First-principles data

Ba4Zn3CdO4Se4 [Pm]; HSE03 (remark: doubtful: it includes the strain energy of another functional's geometry); enthalpy of mixing ΔH_mix from the Pm end members BaZnOSe and BaCdOSe: 2.587 meV/atom